Simulation summary

Within DFT-r2SCAN, a Zn atom (bonded to 5 O; to 4 O without the defect; 2.99 Å from the defect) at an O vacancy holding one H (charge +1; as H on metal; the missing O was bonded to 1 In and 2 Zn; nearest metals Zn at 1.8 Å, In at 2.2 Å, Zn at 2.3 Å, In at 2.8 Å and Ga at 3.1 Å) in non-crystalline InGaZnO4 formed by cooling at 270 kelvin per picosecond (remark: such values missed their lab check; a learned potential made the glass; includes a lasting rearrangement of the glass) is found to have a C_Q(⁶⁷Zn) of -27.9 MHz and an asymmetry parameter η of the electric field gradient tensor of 0.56.